Simulation summary

| Formula | Symmetry | Method | Result |
|---|---|---|---|
| TiCo6Si5 | Cmmm, #65 | r²SCAN | electronic density of states near the Fermi level (within about 0.4 eV) 0.363 states/eV per atom; spin polarization ratio near the Fermi energy 25.01 %; largest single-site spin moment (m_max) 1.106 μ_B |
| Ti4InO3 | P63/mmc, #194 | MVS | electronic density of states near the Fermi level (within about 0.4 eV) 0.538 states/eV per atom |